First-principles data

We ran HSE06 on a neutral Sb vacancy in AgSbSe3 (C2/m) (30-atom cell) and found that its electronic density of states near the Fermi level (within about 0.4 eV) is 0.323 states/eV per atom.
We ran r²SCAN+rVV10 on a sheet of PbB2O3F2 (P31m) (1 layer) and found that its average nearest-neighbor distance is 1.514 Å, its vertical distance between the top and bottom atoms is 3.124 Å and its lattice parameter a is 4.595 Å.
We ran MS1 on Na_Hf (site 3 of 3) in C4 Hf5 N2 Ta1 (P-3m1, trigonal) (1 out of 15) (remark: doubtful: it includes the strain energy of another functional's geometry) and found that its ΔE_sub is 3.54 eV.
When neutral Al_Ge in Co2Al2Ge (cobalt aluminum germanide) (P-3m1, trigonal) (calculated in a cell of 30 atoms) is calculated with r²SCAN, the electronic density of states near the Fermi level (within about 0.4 eV) is 0.616 states/eV per atom.
When As_Te (site 2 of 3) in Cd4 Hg1 Se2 Te3 (Cm, monoclinic) (1 out of 9) is calculated with r²SCAN (remark: doubtful: the moment doesn't fit the electron count, so bands are partly filled on this k-mesh), the total magnetization of the cell is 0.555 μB and the largest single-site spin moment (m_max) is 0.090 μB.
When Al6 Co6 Li6 Nb4 Ta1 V1 (P1, triclinic) is calculated with HSE06, the V/N is 13.0 Å3/atom.
We ran HSE06 on a (100) slab of Ge1 Sc6 Te5 (C2/m, monoclinic) (10.0 Å slab) (remark: doubtful: it includes the strain energy of another functional's geometry) and found that its E_surf is 0.84 J/m^2.
When Ti2NbGe2 (titanium niobium germanide) (P4/mbm, tetragonal) is calculated with GAM, the electronic density of states near the Fermi level (within about 0.4 eV) is 0.504 states/eV per atom.